First-principles data

compound & space group & functional & result \\
\hline
RaGa$_2$GeSe$_6$ & P1 & r2SCAN+rVV10 & V/N 27.0 Å³ per atom \\
C20H20N4 & P-1 & r2SCAN+rVV10 & C 2p PDOS per atom integrated over occupied states 2.8; centroid of the occupied C 2p PDOS (E$_{VBM}$ = 0) -5.20 eV; H 1s PDOS per atom integrated over occupied states 0.7; centroid of the occupied H 1s PDOS (E$_{VBM}$ = 0) -5.67 eV; N 2p PDOS per atom integrated over occupied states 3.5; centroid of the occupied N 2p PDOS (E$_{VBM}$ = 0) -3.70 eV \\
Ca5Pt2Ga & I4/mcm & r²SCAN & Re ε$_r$ at 633 nm wavelength -5.7; imaginary permittivity ε″ at 633 nm 15 \\
LiCuCO$_3$ & Ibca & r²SCAN & effective mass of electrons along the crystallographic c axis 1.0 m_0; electron effective mass m$_e$* along the b direction 3.4 m_0; electron effective mass along the a axis 6.8 m_0 \\
PbInI2Cl & Cmcm & r2SCAN+rVV10 & energy separation between the two highest valence bands 0.12 eV \\
BaSb2S4 & P21/c & r2SCAN+rVV10 & avg. Bader vol. (Ba) 26.5 Å³; avg. Bader vol. (Sb) 22.4 Å³; avg. Bader vol. (S) 28.6 Å³ \\
SrNi$_3$Sn$_2$ & P6$_3$/mmc & r²SCAN & bare conduction-electron plasma energy E$_p$ 4.48 eV; smallest principal value of unscreened ħω_p 1.47 eV; energy of the lowest plasmon mode 13.01 eV; −Re(ε)/Im(ε) at a wavelength of 633 nm 0.16; absorptance averaged over the solar spectrum in the opaque limit 44 %; VLT (10 nm film) 42 % \\
Sc$_2$Te$_2$S$_2$O$_{13}$ & P$\bar{1}$ & r²SCAN & S 3p PDOS per atom integrated over occupied states 1.2; centroid of the occupied S 3p PDOS (E$_{VBM}$ = 0) -6.45 eV; O 2p PDOS per atom integrated over occupied states 4.9; centroid of the occupied O 2p PDOS (E$_{VBM}$ = 0) -2.74 eV \\
Mg$_3$Au$_2$In & P4/mmm & r²SCAN & V/N 19.3 Å³ per atom \\
La$_6$Sb$_2$AsTe$_3$ & C2/m & r2SCAN+rVV10 & incompressibility 60 GPa \\
VMo$_2$B$_2$ & Cmmm & r²SCAN & C$_{abs}$/V of a small sphere in water (400–700 nm) 11 μm²/μm³; C$_{abs}$/V of a small sphere in water (700–1350 nm) 4.4 μm²/μm³ \\
K2RbP & Fm-3m & HSE & calculated direct band gap 1.85 eV; calculated fundamental gap including spin–orbit effects 1.80 eV \\